[r2SCAN] HgZn2Ge3As6 (space group C2, No. 5): volume = 23.5 Å^3/atom
[PBEsol] CaCO3 (space group C2/m, No. 12): enthalpy of formation = -2.30 eV per atom [measured: CaCO3 (R-3c): formation enthalpy -1206.9 kJ/mol (298 K)]
[r2SCAN+D3(BJ)-ATM] ordered Cs1.5K0.5PtH2 (space group P-4m2, No. 115): volume = 28.2 Å^3/atom
[r2SCAN+D3(BJ)] ThOHI (space group R-3m): hole effective mass (harmonic mean over directions) = 1.154 m₀
[optB86b-vdW] CrNb6 (space group C2/m, No. 12), +1% axial strain along [100] at fixed cross-section: density of states within about 0.2 eV of the Fermi energy = 1.291 states/eV per atom
[PBEsol] SrMg2Bi2 (space group P-3m1): volume = 31.4 Å^3/atom
[LDA] Pt6AuSb (space group Fm-3m): density of states within about 0.2 eV of the Fermi energy = 0.836 states/eV per atom
[rVV10] SnCuCo2 (space group P4/mmm, No. 123): total magnetic moment per atom = 0.30 μB/atom
[HSE06+D3] AgAsCO (space group P21/m, No. 11): volume = 22.4 Å^3/atom
[PET-OMAD-S (machine-learned potential)] Ti4CN3 (space group Cmmm, No. 65) (remark: without LO-TO splitting): highest Γ-point phonon frequency = 710 cm⁻¹
[MACE-MPA-0 (machine-learned potential)] CdSnO3 (space group R3c): K_0 = 147 GPa [measured: CdSnO3 (phase not stated): bulk modulus 185 GPa]
[r2SCAN] Al3CoSc3Si2 (space group P-62m, No. 189): density of states within about 0.2 eV of the Fermi energy = 0.315 states/eV per atom
[r2SCAN] Bi3Ir4SbP4 (space group P1, No. 1): hole effective mass (harmonic mean over directions) = 0.400 m₀, highest Γ-point phonon frequency of the simulation cell = 458.4 cm⁻¹, excess enthalpy over a mechanical mixture of P21/c IrSbP and P21/c IrBiP = 6.501 meV/atom
[LDA] LiY2Si2 (space group P4/mbm, No. 127): enthalpy of formation = -0.74 eV per atom
[PBEsol] YNbO4 (space group F-43m): enthalpy of formation = -2.96 eV per atom
[PBEsol] sphalerite ZnTe, [001], [110] shear strain component = +4.5% (remark: doubtful): mean electronic dielectric constant ε_∞ = 9.162, direction-averaged n(0) = 3.027 [measured: unstrained ZnTe (cubic, F-43m): electronic permittivity 7.3 (300 K), refractive index 2.684 (at 10000 nm)]
[PBEsol] Mg3Zn2S3Se2 (space group R3m), at 2 GPa: static dielectric constant = 7.8
[r2SCAN] Fr6H2BrCl3 (space group Cm): calculated E_gap = 3.03 eV
[r2SCAN+D3(BJ)] C2H6Zn (space group P21/c, No. 14), P = 1.5 GPa: volume = 8.3 Å^3/atom
[optB86b-vdW] AlLaGe (space group I41md, No. 109): density of states within about 0.4 eV of the Fermi energy = 0.329 states/eV per atom
[PBEsol] Fe2Pt5Co (space group I4/mmm, No. 139): min. optical phonon freq. at Γ (imag. as negative) = 51.00 cm⁻¹
[HISS] NiNb2Si2 (space group Immm, No. 71): min. optical phonon freq. at Γ (imag. as negative) = 122.2 cm⁻¹
[r2SCAN+rVV10] TiSn2Te6 (space group R-3, No. 148): enthalpy of formation = -0.33 eV per atom
[HSE12] Ta2NbV3Mn6 (space group Cmmm), +3% biaxial strain in the (010) plane: calculated E_gap = 0.00 eV
[PBEsol] SrAgAsO4 (space group Cmcm): enthalpy of formation = -1.66 eV per atom
[r2SCAN] AgPd2W (space group P4/mmm, No. 123): density of states within about 0.2 eV of the Fermi energy = 0.473 states/eV per atom, mean Fermi velocity ⟨v_F⟩ = 6.156 10⁵ m/s, orientationally averaged unscreened plasma frequency = 6.156 eV, ħω_p,ab = 6.514 eV, c-axis Drude plasma frequency = 5.370 eV, orientation-averaged ρλ product = 9.699 10⁻¹⁶ Ω m²
[r2SCAN+SOC] BaCa2Ag (space group P4/mmm): volume = 37.8 Å^3/atom
[PBEsol] Ag8SF6 (space group R-3, No. 148): enthalpy of formation = -0.76 eV per atom
[r2SCAN] In4TaHf (space group P4/mmm, No. 123): calculated E_gap = 0.00 eV
[vdW-DF2] HfSc2S4 (space group Cmmm, No. 65): calculated E_gap = 0.00 eV
[DD-RSH-CAM] K3Rb3OSe2 (space group Fmm2, No. 42), same cell size and shape as Rb3K3OTe2: calculated E_gap = 2.76 eV
[PBEsol] TaAlBa2O6 (space group Fm-3m, No. 225): min. optical phonon freq. at Γ (imag. as negative) = 135.2 cm⁻¹, mean electronic dielectric constant ε_∞ = 4.715, lattice thermal conductivity (κ_xx + κ_yy + κ_zz)/3 at 300 K = 8.926 W/m·K, orientation-averaged phonon thermal conductivity at 300 K for isotopically pure material = 8.961 W/m·K, direction-averaged n(0) = 2.171, optical birefringence (extraordinary minus ordinary) = 0.000